the gas-phase reaction InEtCl2 → InHCl2 + C2H4 was studied in transition-state theory on ωB97M(2)//PBE0-D3(BJ) (remark: not checked against measurements), where its lg(k∞/s⁻¹) at T = 200 °C equals -10.6, its lg(k∞/s⁻¹) at T = 300 °C equals -6.5 and its lg(k∞/s⁻¹) at T = 400 °C equals -3.6. Within r²SCAN, an O atom (bonded to 2 In and 1 Ga; 3.94 Å from the defect) at an O vacancy holding two H (charge +2; as one H on metal and a hydroxyl; the missing O was bonded to 3 In; nearest metals In at 2.0 Å, In at 2.1 Å, In at 2.3 Å, Zn at 3.1 Å and In at 3.2 Å) in InGaZnO$_4$ in the amorphous state (remark: such values missed their lab check; a learned potential made the glass; the sign means little, as η is near 1) is found to have a ¹⁷O NMR quadrupolar coupling parameter C_Q of 3.51 MHz and a quadrupolar asymmetry parameter η$_Q$ of 0.94. the solution-phase oxidation by HO$_2$⁻ of the Si–Si linkage in SiH$_2$F–SiH$_3$ (a cluster mimicking silicon, with water as solvent) (multistep oxidation in 1 M etchant with 3 extra explicit solvent waters) was studied in ωB97M-V/SMD//B3LYP-D4 (remark: this method missed its lab check; no saddle was found, so a constrained structure stands in for it), where its ΔE‡_el (separated reactants → TS1, Si-O bond formation) equals -30.5 kJ mol⁻¹. Within DD-PBE0 on r2SCAN+rVV10 geometries, rutile TiO2 with 1 Sn for Ti in 8 formula units ((101) film clamped to the lattice of RuO2, space group P-1) (remark: not checked against measurements; for one orientation of the dopants) is found to have a computed band gap of 3.25 eV. Within r²SCAN, an O vacancy (charge +1; the missing O was bonded to 2 In and 1 Zn; nearest metals In at 2.0 Å, Zn at 2.1 Å, In at 2.3 Å, In at 3.1 Å and Zn at 3.8 Å) in a-InZnO (In:Zn = 1:1) (remark: not checked against measurements; a learned potential made the glass; it may ionize in a larger cell; this form is never the stable one in HSE06) is found to have an rms width of the whole ESR spectrum from In, Ga and H hyperfine coupling of 507.2 mT, a standard deviation of the full EPR spectrum due to In, Ga and H hyperfine splittings excluding the largest-contributing nucleus of 15.9 mT and a spin PR (fraction of the ~160-atom supercell) of 0.039. the surface reaction CCCCC_ads → CCC_ads + C2_ads over Ir(111) was studied in RPBE//rev-vdW-DF2 (remark: not checked against measurements), where its reaction energy relative to isolated adsorbed species, without coadsorbate interactions equals 0.44 eV. the binding of HO$_2$⁻ to [Mn(HO$_2$)$_2$(H$_2$O)$_4$] in water to give [Mn(HO$_2$)$_3$(H$_2$O)$_3$]⁻ and H$_2$O (ligand, in any protonation state: peroxide) was studied in r2SCAN-D4/SMD//B3LYP-D4 with 12 explicit outer waters (remark: the same calculation in ωB97M-V/SMD missed its lab check; the method's mean absolute error on like measurements is 1.9 log units), where its binding constant expressed as log10 K at 25 °C equals 1.1. The reaction O-H* + HfCp(NMe2)3 → O-Hf(C5H5)(NMe2)2* + HNMe2 (HfCp(NMe2)3 = (cyclopentadienyl)tris(dimethylamido)hafnium) at a full inhibitor layer of acetic acid (bound by AcOH + OH* → C2H3O2* + H2O; 6.7 per nm²), less one molecule per cell, on a-HfO$_2$ slab with 6.7 surface OH per nm² (supercell area 1.19 nm², p$_{gas}$ = 10 Pa) was studied in transition-state theory on optB88-vdW//r2SCAN+rVV10 (remark: not checked against measurements; a surface atom is drawn up, over an unknown barrier; from a constrained structure, not a true saddle; one patch of a glass that a learned potential made; other bonds change too; the separated products may be too high; the top may be a constrained point on the way into the layer; with estimated vibrations), where its log10 of net reaction events per site per second at 150 °C, disregarding competing reactions equals -25.9, its log10 of net reaction events per site per second at 250 °C, disregarding competing reactions equals -22.3 and its log10 of net reaction events per site per second at 350 °C, disregarding competing reactions equals -19.9. Within transition-state theory on RPBE, a lone Mo adatom on the Au-alloyed Co(0001) surface, with Au in 25% of top-layer sites (remark: not checked against measurements; functionals disagree on its spin; the added element's arrangement is assumed; the prefactor is assumed, and may be tenfold off) is found to have a site-exchange rate per path with a top-layer atom, 25 °C of 1.2e-06 s⁻¹, a site-exchange rate per path with a top-layer atom, 100 °C of 0.0066 s⁻¹, a site-exchange rate per path with a top-layer atom, 250 °C of 120 s⁻¹ and a site-exchange rate per path with a top-layer atom, 400 °C of 29000 s⁻¹. Within binary-encounter-Bethe (BEB) theory on Hartree-Fock orbitals with an ωB97M-V threshold, gaseous MnMe(CO) (name: carbonyl(methyl)manganese) (remark: not checked against measurements; Hartree-Fock's electronic state may differ from DFT's; a structure keeps a stray imaginary mode) is found to have a Maxwellian-averaged ionization rate coefficient at an electron temperature of 2 eV of 4.7e-16 m³/s, a Maxwellian-averaged ionization rate coefficient at an electron temperature of 3 eV of 2.6e-15 m³/s, a Maxwellian-averaged ionization rate coefficient at an electron temperature of 5 eV of 1.4e-14 m³/s and a Maxwellian-averaged ionization rate coefficient at an electron temperature of 10 eV of 6.4e-14 m³/s. gaseous InMe3(CO) (name: carbonyltrimethylindium) was studied in ωB97M-V//ωB97X-D3(BJ), where its energy of the relaxed cation relative to the cation at the neutral geometry equals -1.04 eV. Within PBEsol on HSE06 geometries, Mn$_{\mathrm{i}}$ in c-Si (charge +2, spin 5/2, about Td symmetry, nucleus: Si with 4 Si at 2.35 to 2.36 Å, 4.54 Å from the atom with the most spin, mean of 12 alike) (remark: the isotropic part lacks core polarization) is found to have an isotropic part of the ²⁹Si hyperfine tensor of -1.40 MHz and an anisotropic ²⁹Si hyperfine constant b (A∥ = a + 2b) of -0.23 MHz. the homogeneous gas reaction in which WOF$_4$ and BH$_3$ swap ligands to yield WH(O)F$_3$ and BH$_2$F was studied in PBE0-D3(BJ)//ωB97X-D3(BJ) (remark: not checked against measurements), where its ΔH$_r$(T = 298 K) equals -18.4 kJ mol⁻¹. the transition state of the gas-phase abstraction Si(CH3)3(N(CH3)2) + CH3 → Si(CH2)(CH3)2(N(CH3)2) + CH4 (reaction path with spin multiplicity 2) was studied in ωB97X-D3(BJ), where its imag. freq. (abs. value) equals 1801 cm^-1, its sum of Hirshfeld atomic charges Σq over the fragment from reactant 1 equals 0.01 e and its net unpaired spin population on the atoms from the first reactant equals 0.49. CH3CH(CH3)CH2C(CH3)CH3 adsorbed on Ru(10-11) was studied in rev-vdW-DF2 (remark: this method missed its lab check), where its E$_f$ (vs. CH$_4$(g), H$_2$(g)) equals 3.55 eV. Within r2SCAN+rVV10, WCl$_5$ adsorbed on a bare RuAl(110) slab (molecular adsorption, coverage 1.00 nm⁻²) (remark: at best metastable, as a reacted form is lower in r2SCAN+rVV10) is found to have a shortest bond from adsorbate W to surface Al of 2.56 Å, a shortest bond from adsorbate Cl to surface Ru of 2.37 Å and a largest change in W-Cl bond length on adsorption of 0.197 Å. Within optB88-vdW//rev-vdW-DF2, CHNH$_2$ on a C54 TiSi$_2$(131) surface terminated by both Si and Ti atoms (indexed with a < b < c) (remark: the same calculation in rev-vdW-DF2 missed its lab check) is found to have a formation energy referenced to gas-phase CH$_4$, NH$_3$ and H$_2$ of 0.37 eV. CF$_3$C(O)$_2$CC(CF$_3$)O* on Rh(211) was studied in rev-vdW-DF2, where its net QTAIM charge on the adsorbate equals -1.44 e, its change in work function due to adsorption of one adsorbate per 1.78 nm² equals 0.34 eV and its highest-frequency harmonic mode of the adsorbate equals 1437 cm^-1. wz-Al$_{0.75}$Sc$_{0.25}$N with a cation-site Y concentration of 8.33% ((0001) thin film under -2% biaxial strain, one quasirandom Al$_{32}$Sc$_{12}$Y$_4$N$_{48}$ supercell) was studied in r²SCAN (remark: not checked against measurements), where its open-circuit longitudinal sound velocity along the c axis equals 8.98 km s⁻¹. Within ωB97M-V//ωB97X-D3(BJ), the gas-phase ion-pair formation e⁻ + BH(NMe3) → B(NMe3)⁺ + H⁻ + e⁻ (remark: not checked against measurements; a ground state's spin is unsure) is found to have a thermochemical reaction threshold ΔE(0 K) of 7.98 eV. A Si atom (bonded to 3 H and N) of intact adsorbed SiH3(NiPr2) on dehydrated a-SiO$_2$ surface carrying free OH groups (1.4 per nm²) alongside strained, exposed Si atoms (adsorbed at an areal density of 0.69/nm²) was studied in PBEsol ΔSCF on r2SCAN+rVV10 geometries (remark: its lab check passed, but had no case like this; one small patch, and a learned potential made the glass; the surface is metastable, as it has a lower form; at best metastable, as a reacted form is lower), where its binding energy E$_b$ of the silicon 2p3/2 level with respect to the vacuum level of the surface without adsorbates (calibrated to one measured line) equals 107.23 eV and its Si 2p3/2 CLS relative to the substrate component equals -1.34 eV. Within ωB97M-V//ωB97X-D3(BJ), the gas-phase dissociative ionization e⁻ + MoMe6 → MoMe5 + CH3⁺ + 2 e⁻ (remark: not checked against measurements) is found to have a thermochemical reaction threshold ΔE(0 K) of 10.64 eV. Within B2GP-PLYP-D3(BJ)//ωB97X-D3(BJ), the gas-phase dissociation WCpH2 → WH2 + Cp (remark: not checked against measurements; a ground state's spin is unsure) is found to have a dissociation energy at 0 K of 4.48 eV. the gas-phase ion-pair formation e⁻ + SiCl2(NCMe) → SiCl2⁻ + MeCN⁺ + e⁻ (NCMe: acetonitrile) was studied in CCSD(T)//ωB97X-D3(BJ) (remark: not checked against measurements), where its thermochemical reaction threshold ΔE(0 K) equals 11.37 eV. a parallel bilayer of H-MoTe2 with its upper layer shifted 5/12 of the cell's long diagonal from AbA AbA stacking (at +4% biaxial strain, sites lettered from the bottom, anions in capitals, AbA BcB is at 1/3) was studied in r2SCAN+rVV10 (remark: not checked against measurements), where its total energy minus that of the AbA BcB stacking sequence equals 13.13 meV per unit cell, its interlayer separation measured between the facing planes of atoms equals 3.549 Å and its Δφ (electrostatic potential in vacuum, above minus below) equals -44.6 mV. the reaction CHCHCHCC* → CHCHCH* + C2* on Ni/Si-terminated NiSi(111) was studied in optB88-vdW//rev-vdW-DF2 (remark: not checked against measurements), where its reaction energy relative to isolated adsorbed species, without coadsorbate interactions equals -0.03 eV. N on O's site in amorphous In-Ga-Zn oxide (In:Ga:Zn = 1:1:2) (at an O site originally bonded to Zn at 1.93 Å, Zn at 2.01 Å, In at 2.08 Å, Zn at 2.11 Å) was studied in r²SCAN (remark: a learned potential made the glass; not checked against measurements, and a related check on crystals missed; one site in one model), where its reaction energy ΔE for V_O (charge 0) + ½N$_2$ → filled site (charge -1) with E$_F$ at the conduction band minimum (negative if favourable) equals 1.36 eV and its reaction energy ΔE for V_O (charge +2) + ½N$_2$ → filled site (charge -1) with E$_F$ at the conduction band minimum (negative if favourable) equals 1.15 eV. Within HSE06 on r2SCAN geometries, an O atom (bonded to 3 Ga; 3.74 Å from the defect) at an O vacancy holding two H (charge +2; as one H on metal and a hydroxyl; the missing O was bonded to 3 Ga; nearest metals Ga at 1.8 Å, Ga at 1.9 Å, Ga at 2.4 Å, Ga at 3.1 Å and Ga at 3.5 Å) in Ga$_2$O$_3$ in the amorphous state (remark: such values missed their lab check; a learned potential made the glass) is found to have a ¹⁷O NMR quadrupolar coupling parameter C_Q of 6.04 MHz. Within ωB97M-V//ωB97X-D3(BJ), gaseous Co(NH2)2 (name: diamidocobalt) (remark: spin-contaminated) is found to have a N 2p character of the orbital vacated on vertical ionization of 87 %, a Co 3d character of the orbital vacated on vertical ionization of 12 % and a root-mean-square radius of the orbital emptied on vertical ionisation of 1.4 Å. Within r²SCAN, Si$_{\mathrm{Zr}}$ in ordered Hf$_{0.5}$Zr$_{0.5}$O$_2$ (Cmmm) is found to have a distance between Si and its nearest neighbor O in the +2 charge state of 1.73 Å, a distance of the Si atom from the lattice site, charge +2 of 0.30 Å, a distance between Si and its nearest neighbor O in the +1 charge state of 1.81 Å and a distance of the Si atom from the lattice site, charge +1 of 0.13 Å. the third transition state in the aqueous cleavage of the Si-O bond of Si(OH)3-OC2H5 (a cluster model of deposited SiO2) by HF2⁻ (3 further explicit waters, etchant at 1 mol/L, associative path; at this point: Si-O breaks) was studied in ωB97M-V/SMD//B3LYP-D4, where its Si-O WBO (bond to leaving group) equals 0.21, its IAO partial charge of the central Si equals 1.94 e and its IAO partial charge of the leaving oxygen atom equals -0.59 e. Within CCSD(T)//ωB97X-D3(BJ), gaseous PbOCl2 (name: dichlorooxolead) (remark: not checked against measurements) is found to have an IE_v of 10.45 eV, an adiabatic ionization potential of 10.07 eV, an EA_vert of 2.43 eV and an AEA of 3.84 eV.